Calculated properties

At the HISS level, a rhodium substitutional on silicon (RhSi) in hexagonal Nb5Si3 (pentaniobium trisilicide) (space group P63/mcm) (1/12 substitution) shows a density of states N(E) averaged over approximately EF ± 0.4 eV of 0.440 states/eV per atom. At the optB88-vdW level, a silver substitutional on nickel (AgNi) in trigonal ScNi2B (scandium nickel boride) (space group P3212) (1/18 substitution) (remark: doubtful: it includes the strain energy of another functional's geometry) shows a substitution energy of 1.7 eV. According to DFT (r2SCAN), vanadium on a lattice site in cubic Fe (iron) (space group Fm-3m) (1/27 substitution) (remark: doubtful: the cells may be in different spin or electronic states, so their differences needn't come from the stated change) has a net spin magnetisation per cell of 66.49 μ_B. According to TM, a neutral Sc vacancy (4-fold site) in Sc4BiS2 (space group P21/m) (28-atom cell, from the pure elements) (remark: doubtful: it includes the strain energy of another functional's geometry) has an E_f of 1.8 eV. According to AM05, a tantalum substitutional on vanadium (Ta_V) (site 2 of 3) in trigonal Ba5V5O14 (barium vanadium oxide) (space group P-3m1) (1/5 substitution) (remark: doubtful: it includes the strain energy of another functional's geometry) has a substitution energy of 0.0 eV. At the DFT (r2SCAN) level, a neutral Fe vacancy (site 4 of 4) in Mo3RuFe8 (space group P3m1) (36-atom cell, from the pure elements) (remark: doubtful: it includes the strain energy of another functional's geometry) shows an E_f of 0.5 eV. At the BEEF-vdW level, a sheet of VSnS4 (space group Pmn21) (1 layer) shows a magnetic moment per atom of 0.2 μ_B/atom. According to hybrid DFT (HSE06), a bismuth substitutional on tellurium (BiTe) (site 2 of 3) in triclinic CdHgSeTe (space group P1) (1/9 substitution) has a calculated HOMO-LUMO gap of 0.000 eV.